First-principles data

1. clean Si(001)-2×1, band of the Sn-H stretch of SnH3 bonded to Si (the higher in wavenumber of 2 such; one mode per cell) at the reacting site after the step SnH4(g) → SnH3* + H* (at the two atoms of one dimer (bare Si and bare Si)), 2.4 nm² cell: GGA-PBEsol (remark: not checked against measurements; the product may have lower forms) infrared band strength per cell for out-of-plane polarisation 54 km/mol
2. amorphous SiO₂ with 4.1 OH/nm², band of the bend of OH bonded to Si (mixed with the Si-O stretch of OH bonded to Si; motion of the slab's own bonds; the lower in wavenumber of 2 such; one mode per cell) at the reacting site before the step O-H* + Si2Cl6 → O-Si(SiCl3)Cl2* + HCl (SiCl3 = trichlorosilyl), supercell cross-section 1.5 nm²: GGA-PBEsol (remark: not checked against measurements; one small patch, and a learned potential made the glass; less sure, as it couples to atoms that were held; rough, from few k-points) in-plane infrared intensity Ix + Iy per cell 380 km/mol